DFT results

ordered AlP0.8As0.2 in Imm2 by Hartree-Fock → computed bandgap energy 7.68 eV
Cs2SrS2O8 in R-3m by HSE06+BSE → binding energy of the lowest Q = 0 exciton 1.108 eV, index of refraction n at a wavelength of 589 nm accounting for electron-hole attraction 1.702
Hf4AsGeN2 in P-6m2 by MACE-MPA-0 (machine-learned potential) → average volume per atom 15.3 A^3/atom
Te2As2Se in R-3m by HSE06+D3 → computed bandgap energy 0.80 eV; vs experiment: Te2As2Se (amorphous): optical gap = 0.89 eV (optical absorption edge)
MgZn4Se3Te2 in R3m by B3LYP → average volume per atom 27.3 A^3/atom
Zr3TaN4 in Pmm2 by vdW-DF-C09 → DOS within ~0.2 eV of E_F 0.352 states/eV per atom
RbKScF5 in Pmmm, on the lattice of RbKAlF5 by PBEsol → computed smallest direct gap 6.724 eV
Pb2TiF8 in C2/m by TASK (remark: doubtful) → average electron effective mass 7.85 m_0
La3YS6 in P3m1, -1.5% biaxial strain in the (11-20) plane, other dimensions held by r2SCAN50 → computed smallest direct gap 5.475 eV
L12 TiPd3, -1.5% uniaxial strain along [111] by MEAM (force field) → lowest zone-center optical phonon frequency (negative if imaginary) 132.7 1/cm
InCu2Sb in Pmmm by OFR2 → enthalpy of formation 0.19 eV atom⁻¹
Pd3In in Pm-3m by sX-LDA → DOS within ~0.2 eV of E_F 0.250 states/eV per atom, average v_F 9.700 10⁵ m/s
Al3InN2PAs in Cm by PBEsol → average volume per atom 16.3 A^3/atom
strontium lutetium oxide in Fd-3m, on the lattice of CaLu2O4 by DD-RSH-CAM → computed smallest direct gap 7.121 eV
marcasite iron ditelluride, at 4.5 GPa by LDA → DOS within ~0.2 eV of E_F 0.112 states/eV per atom
BaMgZn2Ge2 in C2/m by r2SCAN → unit-cell edge length a 7.478 angstrom, unit-cell parameter b 4.339 angstrom, lattice parameter c 8.118 angstrom, mass per unit volume 5.518 g/cc, nearest-neighbor distance averaged over all atoms 2.724 angstrom, average bond length from Ba to its 14 closest atoms 3.594 angstrom